Computed values

According to ωB97M-V//ωB97X-D3(BJ), electron attachment to an isolated InH(NH₂)₂ molecule with dissociation into neutral InH(NH₂) and the NH₂⁻ anion (remark: not checked against measurements) has a 0 K thermochemical threshold energy of 2.53 eV.